{"formula": "pyrite-type SiN2", "xc": "TASK", "calculated band-gap energy [eV]": 6.24}
{"formula": "Bi2Sn5O13", "sg": "P-1", "case": "(011) surface", "xc": "r2SCAN+rVV10", "IP [eV]": 6.46}
{"formula": "Al38VN39(0001) surface", "sg": "P31m, #157", "xc": "r2SCAN meta-GGA", "surface energy [J m-2]": 2.22}
{"formula": "CuAl(100) surface", "sg": "Pmma, #51", "xc": "r2SCAN meta-GGA", "surface energy [J m-2]": 0.89}